{"compound": "Nb4NiP", "space_group": "P4/mcc", "method": "DFT-r2SCAN", "plasma frequency ω_p [eV]": 3.0, "root-mean-square Fermi velocity [×10⁶ m/s]": 0.27, "electron–phonon coupling-weighted log-average phonon energy ħω_log [meV]": 20, "Allen–Dynes root-mean-square phonon frequency ω_2 [meV]": 22, "electron-phonon coupling constant λ times mean square phonon energy [meV²]": 270, "median phonon energy weighted by α²F(ω)/ω [meV]": 19}
{"compound": "Ta4N5", "space_group": "I4/m", "method": "PBEsol with spin–orbit coupling", "plasma frequency ω_p [eV]": 5.4, "root-mean-square Fermi velocity [×10⁶ m/s]": 0.86, "electron–phonon coupling-weighted log-average phonon energy ħω_log [meV]": 20, "Allen–Dynes root-mean-square phonon frequency ω_2 [meV]": 34, "electron-phonon coupling constant λ times mean square phonon energy [meV²]": 790, "median phonon energy weighted by α²F(ω)/ω [meV]": 16}
{"compound": "CaNiIn4", "space_group": "Cmcm", "method": "DFT-r2SCAN", "plasma energy ħω_p along a [eV]": 6.0, "plasma frequency along the b axis [eV]": 4.2, "ω_p (E ∥ c) [eV]": 5.0}
{"compound": "FeCuSb", "space_group": "P4/nmm", "method": "DFT-PBEsol", "plasma frequency of the majority-spin carriers [eV]": 4.1, "majority-spin density of states at the Fermi level [per eV per atom]": 0.21, "majority-spin electron–phonon coupling constant λ": 0.32, "electron–phonon transport coupling constant λ_tr for majority-spin carriers": 0.35, "minority-spin plasma energy [eV]": 1.1, "N(E_F) for minority spin [per eV per atom]": 0.16}
{"compound": "Hf2PdSb3", "space_group": "P-4m2", "method": "DFT-r2SCAN", "plasma frequency ω_p [eV]": 4.0, "root-mean-square Fermi velocity [×10⁶ m/s]": 0.54, "electron–phonon coupling-weighted log-average phonon energy ħω_log [meV]": 11, "Allen–Dynes root-mean-square phonon frequency ω_2 [meV]": 13, "electron-phonon coupling constant λ times mean square phonon energy [meV²]": 93, "median phonon energy weighted by α²F(ω)/ω [meV]": 11}
{"compound": "antiperovskite Fe3PtN", "method": "DFT-PBEsol", "plasma frequency of the majority-spin carriers [eV]": 3.5, "majority-spin density of states at the Fermi level [per eV per atom]": 0.17, "majority-spin electron–phonon coupling constant λ": 0.43, "electron–phonon transport coupling constant λ_tr for majority-spin carriers": 0.46, "minority-spin plasma energy [eV]": 2.5, "N(E_F) for minority spin [per eV per atom]": 0.55}
{"compound": "SmPtSn", "space_group": "P-62m", "method": "DFT-r2SCAN", "plasma frequency ω_p [eV]": 2.7, "root-mean-square Fermi velocity [×10⁶ m/s]": 0.46, "electron–phonon coupling-weighted log-average phonon energy ħω_log [meV]": 10, "Allen–Dynes root-mean-square phonon frequency ω_2 [meV]": 12, "electron-phonon coupling constant λ times mean square phonon energy [meV²]": 27, "median phonon energy weighted by α²F(ω)/ω [meV]": 10}
{"compound": "tetragonal GeP", "space_group": "I4mm", "method": "DFT-r2SCAN", "plasma energy ħω_p along a [eV]": 9.8, "ω_p (E ∥ c) [eV]": 3.1}